Simulation summary

- CuSn2As3 [No. 9]: r2SCAN+rVV10 elastic constant (C46) -10.3 GPa
- C9H9N5O3 [No. 9]: r2SCAN+rVV10 elastic constant (C11) 21.1 GPa, elastic constant (C12) 17.4 GPa, elastic constant (C13) 10.2 GPa, elastic constant (C22) 28.7 GPa, elastic constant (C23) 15.4 GPa, elastic constant (C33) 31.5 GPa
- Ba4RhSe [No. 12]: r2SCAN+rVV10 elastic constant (C11) 13.6 GPa, elastic constant (C12) 6.1 GPa, elastic constant (C13) 7.9 GPa, elastic constant (C22) 29.9 GPa, elastic constant (C23) 12.4 GPa, elastic constant (C33) 34.5 GPa
- C13H13NO2S [No. 4]: r2SCAN+rVV10 elastic constant (C46) -0.1 GPa
- CoAuTe4 [No. 10]: r2SCAN+rVV10 elastic constant (C44) 40.7 GPa, elastic constant (C55) 26.3 GPa, elastic constant (C66) 33.1 GPa, elastic constant (C15) -4.6 GPa, elastic constant (C25) 19.5 GPa, elastic constant (C35) 3.9 GPa
- C6H16I4N2Pb [No. 14]: r2SCAN+rVV10 elastic constant (C11) 15.3 GPa, elastic constant (C12) 10.1 GPa, elastic constant (C13) 10.8 GPa, elastic constant (C22) 26.3 GPa, elastic constant (C23) 14.8 GPa, elastic constant (C33) 18.0 GPa
- CaLaAuSi3 [Fmmm]: r²SCAN elastic constant (C11) 203 GPa, elastic constant (C12) 38.4 GPa, elastic constant (C13) 65.5 GPa, elastic constant (C22) 123 GPa, elastic constant (C23) 39.4 GPa, elastic constant (C33) 199 GPa
- monoclinic CsHSO4: r²SCAN elastic constant (C44) 10.3 GPa, elastic constant (C55) 7.4 GPa, elastic constant (C66) 6.8 GPa, elastic constant (C15) 0.8 GPa, elastic constant (C25) -1.6 GPa, elastic constant (C35) -3.9 GPa
- Y5Mg4Ga [P4/mmm]: r²SCAN elastic constant (C11) 68.0 GPa, elastic constant (C12) 36.3 GPa, elastic constant (C13) 40.2 GPa, elastic constant (C33) 63.3 GPa, elastic constant (C44) 51.4 GPa, elastic constant (C66) 43.2 GPa
- K2Cu3Zn(PO4)3F [No. 11]: r²SCAN elastic constant (C46) 3.2 GPa
- Al8Ge [No. 139]: r²SCAN elastic constant (C11) 133 GPa, elastic constant (C12) 65.3 GPa, elastic constant (C13) 69.1 GPa, elastic constant (C33) 124 GPa, elastic constant (C44) 35.6 GPa, elastic constant (C66) 24.9 GPa
- Be2Si2As3P [No. 5]: r²SCAN elastic constant (C46) 0.4 GPa
- K2ZrAs2S6 [No. 147]: r2SCAN+rVV10 elastic constant (C11) 82.0 GPa, elastic constant (C12) 37.7 GPa, elastic constant (C13) 15.6 GPa, elastic constant (C33) 45.6 GPa, elastic constant (C44) 15.1 GPa, elastic constant (C14) 2.9 GPa
- AgZr2TeO8 [No. 12]: r²SCAN elastic constant (C44) 59.9 GPa, elastic constant (C55) 36.9 GPa, elastic constant (C66) 42.5 GPa, elastic constant (C15) 11.6 GPa, elastic constant (C25) 13.9 GPa, elastic constant (C35) -10.3 GPa
- CaYPt [No. 62]: r²SCAN elastic constant (C11) 76.0 GPa, elastic constant (C12) 44.8 GPa, elastic constant (C13) 45.3 GPa, elastic constant (C22) 79.2 GPa, elastic constant (C23) 59.2 GPa, elastic constant (C33) 98.5 GPa
- Ti4V3Mo4 [C2/m]: r²SCAN elastic constant (C46) -14.5 GPa